compound & symmetry & theory & remark & result \\
\hline
La5Ga2Bi & I4/mcm & r2SCAN & - & bulk modulus 42 GPa \\
Fe5Ni & Cmmm, #65 & r2SCAN & - & enthalpy of formation -0.04 eV atom⁻¹ \\
GaAs/GaAs0.25P0.75 heterostructure on a (001) GaAs substrate & - & HSE06+SOC & - & conduction band discontinuity ΔEc (positive if higher in GaAs0.25P0.75) 0.151 eV; valence band discontinuity ΔEv (positive if higher in GaAs) 0.195 eV; computed Eg(GaAs) 1.30 eV; computed Eg(GaAs0.25P0.75) 1.65 eV \\
CaRhIn4 & Pmma, #51 & r2SCAN & - & magnetic moment 0.00 μ_B/atom \\
HfTe2(0001) covered by ZrTe2(0001) & - & r²SCAN+rVV10 & - & ideal work of separation (W_sep) 0.347 J/m²; smallest cross-interface atomic separation 3.98 Å; ΔΦ (ZrTe2 relative to HfTe2) 0.153 eV \\
MoP(0001) deposited on Bi2Se3(0001) & - & r²SCAN+rVV10 with HSE06 band edges & this method failed a lab check: a barrier's change between two metals on one substrate & p-type Schottky barrier -0.115 eV \\
Al(Cd) alloy at 400 K & - & r2SCAN & - & GB segregation free energy -0.378 eV; ΔE_seg (deepest site) -0.544 eV; change in crystal volume due to one solute atom 7.15 Å³ \\
W on BeTe(001) & - & r2SCAN & - & γ_int 2.37 J/m² \\
Ni(Ir) alloy at 650 K & - & r2SCAN & - & GB segregation free energy -0.203 eV; ΔE_seg (deepest site) -0.434 eV; change in crystal volume due to one solute atom 4.86 Å³ \\
hexagonal BN(0001) on SrBi2O4(100) & - & r²SCAN+rVV10 with HSE06 band edges & - & valence band discontinuity ΔEv (positive if higher in BN) -1.10 eV; conduction band discontinuity ΔEc (positive if higher in BN) 0.886 eV \\
rhombohedral LaAlO3(10-11) covered by CoSn2(110) & - & r²SCAN+rVV10 & - & smallest cross-interface atomic separation 2.10 Å; dipole-induced potential shift at the interface 1.35 eV \\
R-3m Ba2PCl(0001) on Pnma BiF3(101) & - & r²SCAN+rVV10 with HSE06 band edges & - & valence band discontinuity ΔEv (positive if higher in Ba2PCl) 5.26 eV \\
In0.5625Al0.4375As0.3125P0.6875/In0.625Ga0.375As heterostructure on a (001) In0.5625Al0.4375As0.3125P0.6875 substrate & - & HSE06+SOC & - & conduction band discontinuity ΔEc (positive if higher in In0.625Ga0.375As) -0.803 eV; valence band discontinuity ΔEv (positive if higher in In0.5625Al0.4375As0.3125P0.6875) -0.657 eV; computed Eg(In0.5625Al0.4375As0.3125P0.6875) 2.03 eV; computed Eg(In0.625Ga0.375As) 0.573 eV \\
CaV electrode on a-ZrO2 & - & r2SCAN & a learned potential made the glass & electrode work function (WF) after interface cleavage 2.98 eV; work of separation W_sep without relaxation 3.32 J/m² \\
P63/mmc GaS(0001) on P42/nmc ZrO2(101) & - & r²SCAN+rVV10 & - & ideal work of separation (W_sep) 0.488 J/m²; smallest cross-interface atomic separation 3.04 Å; dipole-induced potential shift at the interface -0.638 eV \\
Si0.90625Ge0.0625Sn0.03125/Ge on Ge(001) & - & HSE06+SOC & - & conduction band discontinuity ΔEc (positive if higher in Ge) 0.642 eV; valence band discontinuity ΔEv (positive if higher in Si0.90625Ge0.0625Sn0.03125) -0.449 eV; computed Eg(Si0.90625Ge0.0625Sn0.03125) 0.522 eV; computed Eg(Ge) 0.716 eV \\
TaON(11-1) covered by AgInO2(01-12) & - & r²SCAN+rVV10 & - & ideal work of separation (W_sep) 1.67 J/m²; smallest cross-interface atomic separation 2.12 Å; dipole-induced potential shift at the interface -0.922 eV \\
monolayer phosphorene on NbN(100) & - & r²SCAN+rVV10 & - & ideal work of separation (unrelaxed) 1.41 J/m²; interface distance d 2.77 Å; work function Φ of the contact 3.28 eV; vacuum level shift on adding the 2D layer 0.887 eV \\
Ti5NbC3 & C2/m, #12 & r2SCAN & - & r2SCAN-calculated adhesion work W_adh at the interface with GaN(10−10) 3.07 J/m²; r2SCAN ratio of work of adhesion on GaN(10−10) to work of cohesion 0.51 \\
I41/a CaWO4(001) on I41/amd In2S3(001) & - & r²SCAN+rVV10 with HSE06 band edges & - & valence band discontinuity ΔEv (positive if higher in CaWO4) -2.24 eV; conduction band discontinuity ΔEc (positive if higher in CaWO4) 1.41 eV \\
MgSb2O6(100) on LaOF(001) & - & r²SCAN+rVV10 with HSE06 band edges & - & valence band discontinuity ΔEv (positive if higher in MgSb2O6) -0.336 eV; conduction band discontinuity ΔEc (positive if higher in MgSb2O6) -3.46 eV \\
full-Heusler Fe2MnSi(331) surface & - & r2SCAN & - & surface energy σ 2.50 J/m² \\
SiC(110) [F-43m] on Mg3Sb2(0001) & - & r²SCAN+rVV10 with HSE06 band edges & - & valence band discontinuity ΔEv (positive if higher in SiC) -1.10 eV; conduction band discontinuity ΔEc (positive if higher in SiC) 0.603 eV \\
Fm-3m Ag(100) on P212121 BeO2H2(001) & - & r²SCAN+rVV10 & this method failed a lab check: work of separation & ideal work of separation (W_sep) 0.369 J/m² \\
PbZr0.25Ti0.75O3/SrHf0.75Sn0.25O3 on PbZr0.25Ti0.75O3(001) & - & a dielectric-dependent hybrid+SOC & - & valence band discontinuity ΔEv (positive if higher in PbZr0.25Ti0.75O3) 1.46 eV; computed Eg(PbZr0.25Ti0.75O3) 2.48 eV; computed Eg(SrHf0.75Sn0.25O3) 6.83 eV \\
ZnGeN2(010) on LiB3O5(210) & - & r²SCAN+rVV10 with HSE06 band edges & - & valence band discontinuity ΔEv (positive if higher in ZnGeN2) 2.82 eV; conduction band discontinuity ΔEc (positive if higher in ZnGeN2) -2.33 eV \\
Pd(001)/zircon-type ScPO4(100) interface & - & r²SCAN+rVV10 with HSE06 band edges & - & n-type Schottky barrier 2.67 eV \\
Fm-3m LaTe(100) on P63/mmc BaAgP(10-10) & - & r²SCAN+rVV10 & this method failed a lab check: work of separation & ideal work of separation (W_sep) 0.825 J/m² \\
SrGa4O7(110) covered by Hf2Te(001) & - & r²SCAN+rVV10 & this method failed a lab check: work of separation & ideal work of separation (W_sep) 1.69 J/m² \\
ScAlN2(010) [wurtzite (10-10)] covered by PbTe(100) & - & r²SCAN+rVV10 & - & ideal work of separation (W_sep) 0.990 J/m²; smallest cross-interface atomic separation 2.40 Å; dipole-induced potential shift at the interface 1.37 eV \\
ZnO(10-10) covered by HgCdO2(100) & - & r²SCAN+rVV10 & - & ideal work of separation (W_sep) 0.936 J/m²; smallest cross-interface atomic separation 2.04 Å; dipole-induced potential shift at the interface -0.266 eV \\
Pnma Co2Si(001) on R3m InSe(0001) & - & r²SCAN+rVV10 with HSE06 band edges & this method failed a lab check: a barrier's change between two metals on one substrate & n-type Schottky barrier 0.577 eV; p-type Schottky barrier 0.547 eV \\